DFT results

Task: estimate the HSE12s result for Hf4Fe4Au2Rh2AlIn3 in Fmm2.
Answer: theoretical band gap E_g 0.00 eV

Task: estimate the DFT (r2SCAN) result for PdAuIn in I4mm (-2.25% strain applied along the [001] axis).
Answer: average transverse strain 1.157 %